[HSE06@PBE] monoclinic SiO2(010) surface (Cc, No. 9), 8.8 Å thick film: electron affinity χ = 4.4 eV; vs experiment: SiO2 (amorphous): electron affinity = 0.9 eV (300 K, approximate)
[PBEsol+D3(BJ)] c-BP(110) surface, 11.3 Å thick film: electron affinity χ = 5.4 eV
[PBE+D3(BJ)] rhombohedral AgP2BiSe6 (R-3, No. 148), sheet, layer count 1 (remark: doubtful): electron affinity χ = 4.2 eV
[rSCAN] rock salt AlN(001) surface, 8.1 Å thick film: electron affinity χ = 1.2 eV; vs experiment: AlN (phase not stated): electron affinity = 1.9 eV (clean surface, approximate)
[PBE+D3] rhombohedral ordered InSe0.5S0.5 (R3m, No. 160), sheet, N = 2 layers (remark: doubtful): electron affinity χ = 4.9 eV
[PBEsol] orthorhombic TiS2(110) surface (Pca21, No. 29), 12.7 Å thick film: electron affinity χ = 5.0 eV
[HSE06] orthorhombic ordered Hf0.25Zr0.5Ti0.25S2 (Amm2, No. 38), sheet, N = 2 layers (remark: doubtful): electron affinity χ = 5.3 eV
[PBEsol] rhombohedral ordered Sn0.5Ge0.5(0001) surface (R-3m, No. 166), 7.1 Å layer with hydrogen surface passivation: electron affinity χ = 4.5 eV